Compound, Symmetry, Method, Real part of the dielectric constant at a wavelength of 633 nm, Imaginary part of the dielectric function at 633 nm
Ir₂La₆Se₃S, C2/m, r2SCAN+rVV10, 5.5, 2.8
Sr-Au-Ga compound SrAu₆Ga, R3̄m, r2SCAN meta-GGA, -8.0, 17
Sr-Pd-Al compound Sr₂Pd₂Al, Fdd2, r2SCAN meta-GGA, -7.8, 12
Zn₂Ti₆CN, Fm3̄m, r2SCAN meta-GGA, 3.9, 26
Sr-Cu-Au compound Sr₄Cu₂Au₅, P2/m, r2SCAN meta-GGA, -4.3, 12
magnesium tantalum nitride MgTa₂N₃, P6₃/mcm, r2SCAN meta-GGA, 17, 15
Sc-Ag compound ScAg₄, I4/mmm, r2SCAN meta-GGA, -3.8, 15
In2Te3, P-3m1, r2SCAN+rVV10, 17, 7.8
niobium copper silicide NbCuSi, P4/nmm, r2SCAN meta-GGA, 5.2, 22
Ba-Sr-Au compound Ba₃Sr₃Au₄, Amm2, r2SCAN meta-GGA, -7.9, 9.9
Sc4C2BiS, P-6m2, r2SCAN meta-GGA, 7.6, 12
RaRh4O8, R-3m, r2SCAN meta-GGA, 4.8, 0.48
yttrium platinum gallium boride Y₂Pt₆GaB, R3̄m, r2SCAN meta-GGA, 3.6, 24
Y-Ni-Al compound Y₆Ni₂Al, Immm, r2SCAN meta-GGA, -4.9, 18
La-Sc-Pd-Ga compound La₂ScPd₄Ga₃, P4̄m2, r2SCAN meta-GGA, -3.5, 14
yttrium tungsten ruthenium boride Y₂WRu₅B₂, P4/mbm, r2SCAN meta-GGA, 14, 26
V-Mo-Al compound V₅MoAl₂, I4/mmm, r2SCAN meta-GGA, -1.2, 37
Pd-Cu-Al compound Pd₄Cu₃Al₂, P3̄m1, r2SCAN meta-GGA, -10, 11
Sc-Mg-Ni compound Sc₂MgNi₃, P4/mmm, r2SCAN meta-GGA, -2.6, 8.9
barium platinum gallium boride Ba₂Pt₆GaB, R3̄m, r2SCAN meta-GGA, 0.77, 19
Cu-Ag compound Cu₂Ag₇, I4/mmm, r2SCAN meta-GGA, -15, 1.6
Zn₂Rh₅SiB₂, P4/mbm, r2SCAN meta-GGA, 3.5, 18
calcium platinum boride Ca₃Pt₇B₂, R3̄m, r2SCAN meta-GGA, -8.6, 18
Ho-Rh-In compound Ho₂RhIn₈, P4/mmm, r2SCAN meta-GGA, -5.8, 27